ThAgPO (P4/nmm) | r2SCAN | DOS near EF (about ±0.4 eV): 0.016 states/eV per atom
monoclinic Hf3ZrTi2N6 (Pm) | r2SCAN | DOS near EF (about ±0.4 eV): 0.342 states/eV per atom
trigonal TaTi5C4Si2 (P3m1), Ga_Si (12-fold site), 25% Ga-doped | PBE | DOS near EF (about ±0.4 eV): 0.315 states/eV per atom
tetragonal PtCu2 (I4/mmm), Va_Pt^0, 27-atom supercell | r2SCAN | DOS near EF (about ±0.4 eV): 0.426 states/eV per atom
tetragonal YCoGa5 (P4/mmm) | PBEsol | DOS near EF (about ±0.4 eV): 0.340 states/eV per atom
tetragonal CuIn2S4 (I4_1/amd), Ge_In, 1 of 8 replaced | LDA (remark: doubtful) | DOS near EF (about ±0.4 eV): 0.436 states/eV per atom
Co4NiSi10 (P-1), neutral Ni-on-Co antisite (site 2 of 2), 30-atom cell | r2SCAN | DOS near EF (about ±0.4 eV): 0.238 states/eV per atom
hexagonal TaMoS2Se2 (P-6m2), Fe_Ta, 1 of 4 replaced | r²SCAN+rVV10 | DOS near EF (about ±0.4 eV): 0.243 states/eV per atom
rhombohedral Ta3MoS6 (R3), W_Ta (site 1 of 3), 16.7% W-doped | PBE | DOS near EF (about ±0.4 eV): 0.518 states/eV per atom
trigonal SrAl2Si2 (P-3m1), Pb_Al, 1 of 12 replaced | PBE | DOS near EF (about ±0.4 eV): 0.163 states/eV per atom
rhombohedral CoCu5 (R-3m) | WC | DOS near EF (about ±0.4 eV): 0.793 states/eV per atom | spin polarization ratio near the Fermi energy: -58.04 % | maximum local spin moment: 1.485 μB
hexagonal Cu12AlZnBi2 (P-6m2), Pb_Bi, 16.7% Pb-doped | PBE | DOS near EF (about ±0.4 eV): 0.289 states/eV per atom
orthorhombic Ta2W2C3N (Fmm2) | PBE (remark: doubtful) | DOS near EF (about ±0.4 eV): 0.345 states/eV per atom
Fe2P-type Pt2Ge | rSCAN | DOS near EF (about ±0.4 eV): 0.219 states/eV per atom
tetragonal WReO6 (P4/mmm) | LDA (remark: doubtful) | DOS near EF (about ±0.4 eV): 0.163 states/eV per atom
cubic ScTaMo4 (F-43m), W_Mo, 25% W-doped | revPBE | DOS near EF (about ±0.4 eV): 0.541 states/eV per atom